First-principles data

## cesium sodium lithium telluride (CsNaLi2Te2) (space group P4mm)
HSE results
electron effective mass: 0.28 m_e